DFT results

1. short-circuited NiSi₂(001)/ZrO₂(001)/NiSi₂(001) capacitor with a ferroelectric Pca2_1 film and Si-terminated electrodes, 8 cation planes in the film, lattice mismatch taken up by straining the CaF2-type NiSi₂, sharp-interface monodomain model, polarization relative to the cubic fluorite parent: PBEsol on r2SCAN+rVV10 geometries (remark: not checked against measurements; the electrode is strained by up to 5.8%; an electrode reconstructed) out-of-plane E-field in the film (negative if depolarizing) -0.4 MV/cm
2. a shorted capacitor of tetragonal (P4mm) KNbO3 (001) between Ru-ended RuAl(001) electrodes, 17 cation planes thick, ending in NbO2, CsCl-type RuAl strained to fit the film, abrupt single-domain model: RPBE on r2SCAN+rVV10 geometries (remark: not checked against measurements; the electrode is strained by up to 5.8%; sensitive to the k-mesh; carriers spilled into the film in r2SCAN+rVV10, so barriers and fields reflect a pinned band edge, not the interface) out-of-plane E-field in the film (negative if depolarizing) -2.4 MV/cm
3. a shorted capacitor of polar (Pca21) Hf0.5Zr0.5O2 (111) between Ag(111) electrodes, 6 cation planes thick, ordered alloy, fcc Ag strained to fit the film, abrupt single-domain model, polarization counted from cubic fluorite: TASK on r2SCAN+rVV10 geometries (remark: not checked against measurements; the electrode is strained by up to 6.6%; an electrode reconstructed) out-of-plane E-field in the film (negative if depolarizing) -5.2 MV/cm
4. ferroelectric Pca2_1 HfO₂(001) film sandwiched between N-terminated NbN(111) electrodes under short-circuit conditions, monodomain film of 8 cation layers, rocksalt NbN electrodes strained to the film lattice, sharp interfaces, P relative to cubic fluorite: RPBE on r2SCAN+rVV10 geometries (remark: not checked against measurements; an electrode reconstructed) out-of-plane E-field in the film (negative if depolarizing) 5.5 MV/cm